DFT results

formula, space group, case, theory, result
BiInAsSb, R3m, -, DFT (PBE), volume 28.6 Å³/atom
Pt4MgLi, "P-6, #174", "+3.6% biaxial strain in the (0001) plane, other dimensions held", LAK, density of states within about 0.2 eV of the Fermi level 0.498 states/eV per atom